{"formula": "Nb2VAu", "sg": "P4/mmm, #123", "case": "(110) facet, 4.6 Å film", "xc": "GGA-PBEsol", "surface energy per unit area [J/m^2]": 1.98}
{"formula": "lead monoxide", "sg": "P2_12_12_1, #19", "case": "(001) facet, 13.0 Å film", "xc": "GAM", "remark": "doubtful: it includes the strain energy of another functional's geometry", "surface energy per unit area [J/m^2]": 0.28}
{"formula": "cesium hexafluoroiodate(V)", "sg": "R-3, #148", "case": "(11-20) facet, 12.2 Å film", "xc": "r2SCAN+SOC", "remark": "doubtful: it includes the strain energy of another functional's geometry", "surface energy per unit area [J/m^2]": 0.01}
{"formula": "NiSiP2", "sg": "P-4m2", "case": "neutral P vacancy, 32-atom cell", "xc": "r2SCAN+rVV10", "average DOS within approximately ±0.4 eV of the Fermi level [states/eV per atom]": 0.403}
{"formula": "Cu3GeO4", "sg": "Pmn21", "case": "(010) surface, 10.9 Å film", "xc": "GGA-PBEsol", "spin polarization P close to the Fermi level [%]": -57.64, "maximum local spin moment [μB]": 0.321}
{"formula": "Ni3Fe2Co", "sg": "P1, #1", "xc": "MACE-MPA-0 (machine-learned potential)", "mean atomic volume [A^3/atom]": 11.3}
{"formula": "Li2MnTeO6", "sg": "C2, #5", "xc": "GGA-PBEsol", "maximum local spin moment [μB]": 2.477}
{"formula": "copper germanium sulfide", "sg": "Imm2, #44", "xc": "HISS", "average DOS within approximately ±0.4 eV of the Fermi level [states/eV per atom]": 0.004}
{"formula": "FrLiPo", "sg": "P4/nmm, #129", "case": "(100) facet, 7.7 Å film", "xc": "r²SCAN", "surface energy per unit area [J/m^2]": 0.25}
{"formula": "ZrTi2Pt3Si3", "sg": "P3m1, #156", "case": "(11-20) facet, 6.3 Å film", "xc": "TM", "work function φ [eV]": 4.07}
{"formula": "CaZnPb", "case": "(10-10)-oriented film, about 12 Å thick", "xc": "HSE", "remark": "doubtful", "work function φ [eV]": 4.04}
{"formula": "La2Co3CuAs4", "sg": "P-4m2", "xc": "PBEsol+DMFT", "largest persistent d-electron local moment in the paramagnet [μB]": 0.805, "max. instantaneous d moment [μB]": 1.546}